Simulation summary

Calculations on chromium(II) oxide (CrO) (P42/mmc, no. 131) (+1.6% equibiaxial strain in (001)) with PBEsol0 yield a net magnetization of 0.00 μB/atom.
Calculations on EuCaMn4P4 (P2/m, no. 10) (+1.6% equibiaxial strain in (001)) with PBE yield a net magnetization of 1.52 μB/atom.
Calculations on nickel(II) bromide (NiBr2) (R-3m, no. 166) with LDA (VWN) yield a net magnetization of 0.66 μB/atom.
Calculations on ZrNb2Co9 (I4/mmm, no. 139) with PBE yield a net magnetization of 0.65 μB/atom.
With LAK, we obtain for Fe2CoPdNi4 (C2/m, no. 12) (+1.5% uniaxial strain parallel to [010]) a net magnetization of 1.43 μB/atom.
Calculations on Ta3Cr2Ga6 (Pmmn) with PBE yield a net magnetization of 0.07 μB/atom.
With LDA (VWN), we obtain for Ba2TiRuO6 (Fm-3m, no. 225) a net magnetization of 0.14 μB/atom.
Calculations on GaVS2Se2 (P-6m2) with optB88-vdW yield a net magnetization of 0.22 μB/atom.
With PBEsol, we obtain for HfVN2 (P4/mmm, no. 123) (remark: not the ground state) a net magnetization of 0.33 μB/atom.
With SCAN, we obtain for RePdAgIn (F-43m) (at 4 GPa) a net magnetization of 0.60 μB/atom.
With LDA, we obtain for CaMnPb (P4/nmm) (remark: not the ground state) a net magnetization of 1.34 μB/atom.
With PBE, we obtain for YV6Sn6 (P6/mmm, no. 191) a net magnetization of 0.00 μB/atom.
Calculations on Sr2YV3O8 (P4/mmm, no. 123) with r2SCAN yield a net magnetization of 0.43 μB/atom.
Calculations on MnFe7N2 (P4/mmm, no. 123) with RPBE yield a net magnetization of 2.11 μB/atom.
With LAK, we obtain for CoMnAs2 (Pmn21, no. 31) (external pressure of 16 GPa) (remark: doubtful) a net magnetization of 0.31 μB/atom.
With PBE, we obtain for CdMn5Te6 (C2/m, no. 12) a net magnetization of 1.67 μB/atom.
Calculations on CaLi9Co2 (P6/mmm) with PBEsol yield a net magnetization of 0.23 μB/atom.
Calculations on Co2Pd (P-3m1, no. 164) with LDA (VWN) yield a net magnetization of 1.23 μB/atom.
With rSCAN, we obtain for a sheet of NiSnO2Cl2 a net magnetization of 0.33 μB/atom.
Calculations on LiAgV2O6 (C2/c, no. 15) with r2SCAN yield a net magnetization of 0.00 μB/atom.
With PBEsol, we obtain for Co4B3 (C2/c, no. 15) (-0.5% uniaxial strain parallel to [100]) a net magnetization of 0.13 μB/atom.
Calculations on CdCuCl4 (I-4, no. 82) with PBEsol yield a net magnetization of 0.17 μB/atom.
With LDA, we obtain for VWSe4 (P-6m2) (on the lattice of TaWSe4) a net magnetization of 0.12 μB/atom.
Calculations on CaMn2Al2O7 (C2/c, no. 15) with r2SCAN yield a net magnetization of 0.67 μB/atom.